Crystal, Space group, Case, experiment, Functional, Remark, Result
CsRbNaScF6, F-43m, -, -, DFT-r2SCAN, doubtful: it includes the strain energy of another functional's geometry, enthalpy of mixing ΔH_mix from the Fm-3m end members Rb2NaScF6 and Cs2NaScF6 3.988 meV per atom
B2 YZn, Pm-3m, -, "band gap 0 eV (a metal, no gap)", SCAN, -, computed energy band gap 0.00 eV
TiNbO4, Cmmm, "(010) surface, 3.4 Å film", -, vdW-DF-C09, -, surface energy 1.43 J/m^2
HCdOCl, "P63mc, #186", "silver substituting for cadmium, substituted fraction x = 1/8", -, DFT-HSE06, -, computed largest eigenvalue gap in the neighborhood of the Fermi level 2.501 eV; computed HOMO-LUMO energy gap ΔE_HL 0.000 eV; cell spin magnetic moment 1 μ_B; maximum site-projected spin moment 0.396 μ_B
HfZrO4, I41/a, -, -, SevenNet-l3i5+D3(BJ) (machine-learned potential), -, average volume per atom 11.3 A^3/atom
Hf3Sb, P63/mmc, "(0001) surface, 5.1 Å film", -, PET-MAD-S 1.6 (machine-learned potential), -, surface energy 1.56 J/m^2
InAlN2, R3m, "Sn substituting for In, 1 in 7", -, DFT-r2SCAN, -, cell length a 3.304 angstrom; c lattice constant 16.48 angstrom; average of the 4 shortest interatomic distances from the doping site 2.073 angstrom; change in cell volume per atom 0.526 %
GaIn2N3, "I-4m2, #119", "(100) slab, 6.9 Å thick film", -, HSEsol, -, ionization potential 6.08 eV